Ti0.91Hf0.09O2 glass was studied in DFT-r2SCAN (remark: a learned potential made the glass), where its static dielectric constant ε_0 equals 28.2.
Ta0.11Te0.89O2.055 glass was studied in DFT-r2SCAN (remark: a learned potential made the glass), where its static dielectric constant ε_0 equals 26.5.
Ge11Sb13Se76 glass was studied in DFT-r2SCAN (remark: a learned potential made the glass), where its static dielectric constant ε_0 equals 11.5.
Zn0.66Al0.19Sn0.15O1.245 glass was studied in DFT-r2SCAN (remark: a learned potential made the glass), where its static dielectric constant ε_0 equals 12.6.
Hf0.84Zn0.16O1.84 glass was studied in DFT-r2SCAN (remark: a learned potential made the glass), where its static dielectric constant ε_0 equals 18.8.
Within DFT-r2SCAN, amorphous Hf55Al26Ba19 oxynitride with 26% N (remark: a learned potential made the glass) is found to have a static dielectric constant ε_0 of 16.0.
Within DFT-r2SCAN, silicon-hydrogen glass (50 at.% Si and 50 at.% H, 1.691 g/cm3) (remark: a learned potential made the glass) is found to have a static dielectric constant ε_0 of 7.78.
Within DFT-r2SCAN, Hf0.9Ti0.1O2 glass (remark: a learned potential made the glass) is found to have a static dielectric constant ε_0 of 20.4.